DFT results

| formula | symmetry | system | functional | remark | result |
|---|---|---|---|---|---|
| monoclinic HfO2 | P21/c | Si on Hf's site next to interstitial N, charge +1, atom: O with 1 N at 1.42 Å and 2 Hf at 2.11 to 2.26 Å, 1.4 Å from the defect | HSE06 ΔSCF on r2SCAN geometries | such values missed their lab check | core-level O 1s binding-energy shift (relative to the same site in the perfect crystal) 2.12 eV; core-level O 1s binding-energy shift (relative to the mean over O's sites in the perfect crystal) 1.86 eV |
| otherwise clean In0.25Ga0.75N(10-10) surface | - | reaction CH3* + H* → CH4(g) (recombinative desorption) at two bonded surface atoms (Ga-CH3 and N-H), 1.39 nm² surface cell | RPBE//r2SCAN+rVV10 | not checked against measurements; one random arrangement of the alloy | reaction energy (to the separated products) 1.07 eV; reaction energy (to the adsorbed products, before desorption) 1.19 eV; desorption energy of the gaseous product -0.12 eV |
| isolated system of one neutral indium atom and one neutral iodine atom | - | lowest state found, positive when the dipole vector (− to +) points toward I | scalar-relativistic r2SCAN | - | dipole moment (0.8 Å apart) -0.59 D; dipole moment (0.9 Å apart) 0.10 D; dipole moment (1 Å apart) 1.45 D; dipole moment (1.1 Å apart) 2.15 D; dipole moment (1.2 Å apart) 2.44 D; dipole moment (1.3 Å apart) 2.54 D |
| clean anatase TiO2(101) surface | - | ordered monolayer of the sulfonic acid C18H38O3S (R-SO3H → RSO3* + H*, R = octadecyl, H* on a surface anion), 5.17 molecules/nm², 2 per cell | rev-vdW-DF2 | not checked against measurements | reaction energy per molecule (from the uncoated surface and the gas, negative if favourable) -2.90 eV; reaction energy per area (from the uncoated surface and the gas, negative if favourable) -15.0 eV/nm² |
| fluorinated bixbyite Y2O3(111) with 3.1 F/nm² | - | reaction Y* + 3 F* + 2 Sn(acac)2(g) → Y vacancy + YF(acac)2(g) + 2 SnF(acac)(g) at a top Y atom (originally bonded to 3 O and 3 F), 1.94 nm² surface cell | rev-vdW-DF2//r2SCAN+rVV10 | r2SCAN+rVV10 missed its lab check on which materials etch | overall reaction energy per atom removed 6.29 eV |
| Zn on B's site beside a vacancy of N in free-standing monolayer h-BN | - | - | HSE06 hybrid DFT | - | most stable charge with Fermi level in mid gap 0.00 e; highest stable charge 0.00 e; lowest stable charge -1 e |
| clean Co(0001) | - | reaction Ru(C6H6)(chd) → C12H13Ru* + H* (by C-H scission; Ru(C6H6)(chd) = (benzene)(1,3-cyclohexadiene)ruthenium), 10 Pa gas pressure, 0.84 nm² cell | transition-state theory on r2SCAN+rVV10 | this method missed its lab check on sticking probabilities; a higher saddle may lie on the way; crowded by its periodic images; the adsorbed molecule has a nearly broken bond | Arrhenius activation energy of the reaction from the adsorbed state (250 °C) 1.15 eV; log10 of the prefactor of the reaction from the adsorbed state in s⁻¹ (250 °C) 12.9; log10 of the rate constant of the reaction from the adsorbed state in s⁻¹ (250 °C) 1.8 |
| clean TiN (100) facet | - | reaction [C2H6N]* + Ru(dmbd)(CO)3 → [C2H6N]Ru(dmbd)(CO)2* + CO (Ru(dmbd)(CO)3 = tricarbonyl(2,3-dimethylbutadiene)ruthenium) at a full inhibitor layer of bis(dimethylamino)dimethylsilane (bound by SiMe2(NMe2)2 → SiC4H12N* + C2H6N*; 1.1 per nm²), 1.78 nm² supercell | optB88-vdW//r2SCAN+rVV10 | not checked against measurements | reaction energy (from the separated reactants to the separated products) 0.58 eV |